Simulation summary

## Co₃AgCu₄ (Pmm2, no. 25)
r2SCAN results
magnetic moment: 0.68 μ_B/atom

## CdSrCrSnO6 (F-43m)
r2SCAN+SOC results
magnetic moment: 0.20 μ_B/atom